Calculated properties

Task: estimate the HSE06 on r2SCAN geometries result for an O atom (bonded to 1 In, 1 Ga and 1 Zn; 3.10 Å from the defect) at interstitial H (charge +1; as a hydroxyl; nearest metals Zn at 2.5 Å, Zn at 2.5 Å, In at 2.8 Å, Zn at 3.4 Å and In at 3.5 Å) in a-InGaZnO$_4$ at a low density of 5.53 g/cm³ (remark: such values missed their lab check; a learned potential made the glass).
Answer: quadrupole coupling C_Q of ¹⁷O 4.87 MHz